DFT results

rev-vdW-DF2 gives an ordered monolayer of the sulfonic acid C6H6O3S (R-SO3H → RSO3* + ½ H2, R = phenyl) on clean NiAl(110) (grafting density 4.33 molecules/nm², 2 per simulation cell) (remark: this kind of calculation missed its lab check; such tilts were far too large) an average inclination of the tails to the substrate normal of 15.5 degrees.

rev-vdW-DF2 gives an ordered monolayer of the phosphonic acid C12H27O3P (R-PO(OH)2 → RPO3H* + H*, R = dodecyl, H* on a surface anion) on bare tetragonal SrTiO3(001), SrO-ended (2.2 molecules per nm², 2 per cell) (remark: this kind of calculation missed its lab check; such tilts were far too large; protons moved, so the layer isn't quite the equation's product; includes a rearrangement of the surface) an average inclination of the tails to the substrate normal of 67 degrees.

rev-vdW-DF2 gives an ordered monolayer of the carboxylic acid C7H5F9O2 (R-COOH → RCOO* + H*, R = 1H,1H,2H,2H-perfluorohexyl, H* on a surface anion) on uncoated wurtzite-phase ZnO (101̄0) (grafting density 2.39 molecules/nm², 2 per simulation cell) (remark: this kind of calculation missed its lab check; such tilts were far too large) an average inclination of the tails to the substrate normal of 58 degrees.

rev-vdW-DF2 predicts that an ordered monolayer of the thiol C10H5F17S (R-SH → RS* + ½ H2, R = 1H,1H,2H,2H-perfluorodecyl) on bare Rh(111) substrate (grafting density 3.22 molecules/nm², 2 per simulation cell) (remark: this kind of calculation missed its lab check; such tilts were far too large) has an average inclination of the tails to the substrate normal of 37 degrees.